When monoclinic In8SnSi7O28 (space group Cm) is calculated with B3LYP, the computed band gap E_g is 4.5 eV.
When monoclinic Bi2MgMnO6 (space group P21/c) is calculated with HSE06, the computed band gap E_g is 2.5 eV.
When tetragonal RbNdTe4 (space group P4/nbm) is calculated with HSE06+D3 (remark: 4f levels left out), the computed band gap E_g is 0.8 eV.
When mullite-type Al5O6(BO3) is calculated with HSE06, the computed band gap E_g is 6.8 eV.
When trigonal Ga2TeS (space group P3m1) is calculated with an optimally tuned hybrid with spin-orbit coupling, the computed band gap E_g is 1.8 eV.
We ran HSE06 on triclinic YWN2 (space group P-1) and found that its computed band gap E_g is 0.4 eV.
When orthorhombic KV3O7 (space group Pmmn) is calculated with r2SCAN, the computed band gap E_g is 0.4 eV.
We ran DD-RSH-CAM with spin-orbit coupling on hexagonal Na3La9O3(BO3)8 (space group P-62m) and found that its computed band gap E_g is 7.3 eV.
When tetragonal SnV2O6 (space group P42/mnm) is calculated with HSE06, the computed band gap E_g is 2.4 eV.
We ran r²SCAN0 on rhombohedral Mg8Sc15SbO32 (space group R-3m) and found that its computed band gap E_g is 4.1 eV.
When tetragonal cadmium indium selenide (CdIn2Se4) (space group I-42m) is calculated with r²SCAN+rVV10, the computed band gap E_g is 1.2 eV. In experiments on CdIn2Se4 (α, P-42m), the band gap is 1.55 eV (indirect, photoconductivity).
When rhombohedral SnSb2Te4 (space group R-3m) is calculated with HSE06, the computed band gap E_g is 0.5 eV.
When rhombohedral tricalcium silicate (space group R3m) is calculated with HSE06, the computed band gap E_g is 4.8 eV.
When trigonal LiEuAg2P2 (space group P-3m1) is calculated with r2SCAN, the computed band gap E_g is 0.0 eV.
When CdSO4 (space group Cmcm) (start: r²SCAN) is calculated with GW (G₀W₀@r²SCAN), the computed band gap E_g is 6.3 eV.
We ran r²SCAN+rVV10 on monoclinic Cs3SbI (space group C2/m) and found that its computed band gap E_g is 0.5 eV.